DFT results

ZrH3 (zirconium trihydride) (Pm-3n) was studied in DFT-r2SCAN, where its magnetization M equals 0.0 μ_B/atom.
BBe4N2 (P-3m1) was studied in DFT-r2SCAN, where its magnetization M equals 0.0 μ_B/atom.
AuIrPtTa (I-4m2) was studied in DFT-r2SCAN, where its magnetization M equals 0.0 μ_B/atom.
Ca2LuSSe2 (P-3m1) was studied in DFT-r2SCAN, where its magnetization M equals 0.0 μ_B/atom.
Cu2Dy2Mg (P4/mbm) was studied in DFT-r2SCAN (remark: 4f moments left out), where its magnetization M equals 0.0 μ_B/atom.
Ge2TeO6 (P-31m) was studied in r²SCAN+rVV10, where its magnetization M equals 0.0 μ_B/atom.
Within DFT-HSE06, Cu2S4SbTl (C222) is found to have a magnetization M of 0.0 μ_B/atom.
Al5CuTaW (Pmm2) was studied in DFT-r2SCAN, where its magnetization M equals 0.0 μ_B/atom.
O16Se7Sr2 (P1) was studied in DFT-r2SCAN, where its magnetization M equals 0.0 μ_B/atom.
KAl2GeAs (P21/c) was studied in r²SCAN+rVV10, where its magnetization M equals 0.0 μ_B/atom.
YMg4Al7C8 (P3m1) was studied in DFT-HSE06, where its magnetization M equals 0.0 μ_B/atom.
Within r²SCAN+rVV10, ordered Mg0.75Hg0.25Te (I-42m) is found to have a magnetization M of 0.0 μ_B/atom.
IrS6ScY2 (P2_1/c) was studied in DFT-r2SCAN, where its magnetization M equals 0.0 μ_B/atom.
Within r²SCANh, F6KNb3O5 (P6_322) is found to have a magnetization M of 0.0 μ_B/atom.
Within DFT-r2SCAN, Na2W2O7 (Cmc21) is found to have a magnetization M of 0.0 μ_B/atom.
CoMn2O6Rb (P-31m) was studied in r²SCAN+U (remark: the magnetic order is undecided), where its magnetization M equals 0.6 μ_B/atom.
NbOBr2 (niobium oxydibromide) (C2) was studied in vdW-DF-cx, where its magnetization M equals 0.0 μ_B/atom.
Within DFT-r2SCAN, O6SZn7 (C2) is found to have a magnetization M of 0.0 μ_B/atom.
ThOTe (thorium oxide telluride) (P4/nmm) was studied in r²SCAN+rVV10, where its magnetization M equals 0.0 μ_B/atom.
CuOTl (I4_1/acd) was studied in r²SCAN+U, where its magnetization M equals 0.0 μ_B/atom.
As2Mg (P4_12_12) was studied in r²SCAN+rVV10, where its magnetization M equals 0.0 μ_B/atom.
Within DFT-r2SCAN, MgO6Ti2Zn (R3) is found to have a magnetization M of 0.0 μ_B/atom.
Within r²SCAN+rVV10, Hg3S4Tl2 (C2/c) is found to have a magnetization M of 0.0 μ_B/atom.
Within DFT-r2SCAN, ZrSnO4 (Pca21) is found to have a magnetization M of 0.0 μ_B/atom.
Within r²SCAN+rVV10, Bi12Br4LaSr15 (C222_1) (remark: the magnetic order is undecided) is found to have a magnetization M of 0.0 μ_B/atom.
Within r²SCAN+D4, HgSe (mercuric selenide) (Cmcm) is found to have a magnetization M of 0.0 μ_B/atom.
Within DFT-r2SCAN, AsCoGa (F-43m) is found to have a magnetization M of 0.0 μ_B/atom.
Be8CoGa (R3m) was studied in DFT-r2SCAN, where its magnetization M equals 0.0 μ_B/atom.
NaCl-type indium(III) phosphide was studied in DFT-r2SCAN, where its magnetization M equals 0.0 μ_B/atom.
Within DFT-r2SCAN, NbScSe2 (P6_3/mmc) is found to have a magnetization M of 0.0 μ_B/atom.
Within r²SCAN+rVV10, NaLiPbSnBi6 (R3m) is found to have a magnetization M of 0.0 μ_B/atom.
SiAsTe3 (R3m) was studied in DFT-r2SCAN, where its magnetization M equals 0.0 μ_B/atom.